First-principles data

Calculations on orthorhombic Ba3CdO4 (No. 38) with HSE06 yield a volume per atom of 20.1 A^3/atom.
Calculations on Sr2In3GaO8 (R-3m) with r²SCAN yield a theoretical energy band gap of 2.30 eV.
With WC, we obtain for ScNiCr2O6 (R3) a theoretical energy band gap of 0.00 eV.
Calculations on tetragonal PdN2F14 (No. 87) (+4.5% biaxial strain in the (001) plane) with r²SCAN+D3(BJ) yield an energy relative to the unstrained structure of 2.195 meV per atom and an average in-plane stress (σxx + σyy)/2 (tensile > 0) of 1.080 GPa.
With r²SCAN, we obtain for orthorhombic TaNbNiAl5 (No. 25) an elastic-constant Debye temperature TD of 491.0 K.
With AM05, we obtain for triclinic ScGaAl2N4 (No. 1) (remark: doubtful: it includes the strain energy of another functional's geometry) an energy relative to the Pm ordering with 46% unlike pairs of -2.995 meV per atom.
Calculations on orthorhombic ordered Hg0.75Mg0.25S (No. 38) with PBEsol yield an incompressibility of 59 GPa.
With HSE06+D3(BJ), we obtain for triclinic C5H5NTe3 (No. 2) (-1.2% biaxial strain in the (001) plane) a theoretical minimum direct band gap of 0.914 eV.
With r²SCAN, we obtain for cubic lithium hexahydridoplatinate(IV) (No. 225) (+2% uniaxial strain along [110], other dimensions held) an energy relative to the unstrained structure of 0.548 meV per atom and a uniaxial normal stress (compression negative) of 1.381 GPa.
Calculations on CoNi5O8 (F-43m) (-1% biaxial strain in the (111) plane) with PBEsol (remark: doubtful) yield an electronic DOS in a window of about ±0.4 eV centered on the Fermi energy of 0.468 states/eV per atom, a spin polarization P close to the Fermi level of -76.38 %, a largest atomic spin magnetic moment of 2.213 Bohr magnetons, an energy relative to the unstrained structure of 1.896 meV per atom and an average in-plane stress (σxx + σyy)/2 (tensile > 0) of -3.100 GPa.
Calculations on tetragonal Sn2CdBi2 (No. 139) with HSE06 yield a volume per atom of 30.1 A^3/atom.
Calculations on trigonal CsCdInCl6 (No. 149) with PET-MAD-S 1.6+D3(BJ) (machine-learned potential) yield a second-order elastic constant C44 of 8.23 GPa, a VRH Poisson's ratio of 0.340, a vL (polycrystal) of 2.949 km s⁻¹, a transverse acoustic velocity vT in polycrystalline form of 1.454 km s⁻¹ and an elastic-constant Debye temperature TD of 151.6 K.